formula & space group & case & functional & result \\
\hline
trigonal Ca3Au4Zn2In2 & P-3m1, trigonal & neutral point defect Au_i, 33-atom cell & r2SCAN & density of states within about 0.4 eV of the Fermi level 0.420 states/eV per atom \\
La2Sn5 & P2/m & neutral La vacancy (10-fold site), 28-atom cell & r2SCAN & density of states within about 0.4 eV of the Fermi level 0.521 states/eV per atom \\
tetragonal Hf4Ni3P8 & P-4m2, tetragonal & point defect Se_P (site 3 of 4), 12.5% Se & BEEF-vdW & density of states within about 0.4 eV of the Fermi level 0.413 states/eV per atom \\
cubic Ti4P3 & I-43d, cubic & - & LDA & density of states within about 0.4 eV of the Fermi level 0.711 states/eV per atom \\
tetragonal MnRh4AuGa2 & P4/mmm, tetragonal & point defect Hg_Ga (next to 4 Au and 8 Rh), 1 in 8 & r2SCAN & density of states within about 0.4 eV of the Fermi level 0.761 states/eV per atom; spin polarisation near the Fermi level 26.18 %; net spin moment of the cell 12.47 μB; largest spin moment on one atom 3.501 μB \\
tetragonal BaAgAl3 & I4mm, tetragonal & neutral point defect V_Al (4-fold site), 25-atom cell & r2SCAN & density of states within about 0.4 eV of the Fermi level 0.390 states/eV per atom \\
monoclinic AlSbSe4 & C2/m, monoclinic & neutral point defect Sb_Se (next to 1 Al and 2 Sb), 36-atom cell & r²SCAN+D3(BJ) & density of states within about 0.4 eV of the Fermi level 0.300 states/eV per atom \\
L12 Pt3In & Pm-3m, cubic & point defect As_In, 25% As & MS-B86bl & density of states within about 0.4 eV of the Fermi level 0.558 states/eV per atom \\